Simulation summary

Within DFT (PBE), CoFe2Pd [No. 123] is found to have a K_0 of 174 GPa. FeSi-type RuSi (001) [No. 198] (9.5 Å thick) was studied in DFT (PBE), where its work function φ equals 4.60 eV. Within DFT (r2SCAN), SiC3 [C2] (remark: doubtful) is found to have an enthalpy of mixing ΔH_mix with respect to pure P43212 silicon and P43212 carbon of 174 meV atom⁻¹. A nanosheet of PtS2 [No. 164] (2 monolayers) was studied in hybrid DFT (HSE06), where its EA equals 4.60 eV. Within PET-OMAD-S (machine-learned potential), C6NbTa2V3 [No. 174] is found to have a formation energy of -0.07 eV per atom. cubic GaMn3 [No. 225] was studied in DFT (PBE) (remark: not the ground state), where its unit-cell edge length a equals 5.751 angstrom. In the lab, GaMn3 (D0_3, Fm-3m) shows a = 5.91 Å (cubic, out-of-plane parameter, film on V (001)). Within DFT (PBEsol), the (110) surface of VNbN2 [Cmc21] (7.9 Å film) is found to have an average nearest-neighbour interatomic distance of 2.054 angstrom, a distance between the top and bottom atomic planes of the slab of 6.800 angstrom and a minimum distance between any two atoms of 2.022 angstrom. I substituting for S in a sheet of HfSSe (14.3% I) was studied in RPBE (remark: doubtful), where its work function φ equals 4.55 eV. SrCuNiAs2 [I-4m2] was studied in DFT (LDA), where its theoretical electronic band gap equals 0.00 eV. A Cu_i⁰ center in ordered W0.5Mo0.5S2 [No. 187] (24-site supercell, all Δμ = 0 relative to the elemental phases) was studied in MS2 (remark: doubtful: it includes the strain energy of another functional's geometry), where its formation energy equals 1.84 eV. Within DFT (PBEsol), CaF2 (111) [No. 225] (15.7 Å thick) (remark: doubtful: it includes the strain energy of another functional's geometry) is found to have a specific surface energy of 0.43 J m-2. In experiments on the (111) surface of CaF2 (Fm-3m), the surface energy is 0.45 J/m² ((111) face, 298 K). Pd2Si [No. 189] was studied in DFT (r2SCAN), where its D(E) averaged from about 0.4 eV below to about 0.4 eV above E_F equals 0.196 states/eV per atom. Within SevenNet-0 (machine-learned potential), a V_Hg⁰ center (site 3 of 3) in Cd3Hg3Se2Te4 [No. 156] (36-site supercell, all Δμ = 0 relative to the elemental phases) is found to have a formation energy of 0.98 eV. Within DFT (PBEsol), CoCuNi (100) [No. 12] (6.1 Å thick) is found to have a specific surface energy of 2.63 J m-2. The (010) surface of SiGe2N4 [P21/m] (6.0 Å film) was studied in WC, where its EA equals 4.79 eV. A neutral Si interstitial in Hf2IrPtSi2 [Pmc21] (24-atom cell, from the pure elements) was studied in PET-MAD-S 1.6 (machine-learned potential), where its formation energy equals 4.47 eV. A neutral C interstitial in η-Hf3N2 [R-3m] (35-atom cell) was studied in DFT (PBE), where its D(E) averaged from about 0.4 eV below to about 0.4 eV above E_F equals 0.318 states/eV per atom. SiTi (010) [No. 65] (10.5 Å thick) was studied in DFT (PBE), where its specific surface energy equals 1.15 J m-2. TaNbAs2O10 [P4mm] was studied in DFT (PBE), where its ε(0) equals 15.4. Within DFT (LDA), a N_C center (next to 4 Si) in C3GeSi3Sn [No. 156] (with 8.33% nitrogen) is found to have a D(E) averaged from about 0.4 eV below to about 0.4 eV above E_F of 0.172 states/eV per atom. Within DFT (PBE), a Ga_Mg center in dolomite-type Mg0.5Cd0.5CO3 [No. 148] (1 out of 4) is found to have a substitutional energy of 4.68 eV. Within PBE+D3(BJ), a V_Si⁰ center in stishovite (O2Si) (24-atom host supercell) (remark: doubtful: the moment doesn't fit the electron count, so bands are partly filled on this k-mesh) is found to have a net spin magnetisation per cell of 3.18 Bohr magnetons and a highest spin magnetic moment among all atomic sites of 0.338 Bohr magnetons. Within PET-OMat-S (machine-learned potential), ordered Ta0.5Nb0.5N (11-20) [No. 187] (8.8 Å thick) is found to have a specific surface energy of 2.66 J m-2. Within DFT (PBE), N2Sr (001) [No. 139] (12.6 Å thick) is found to have a specific surface energy of 0.52 J m-2.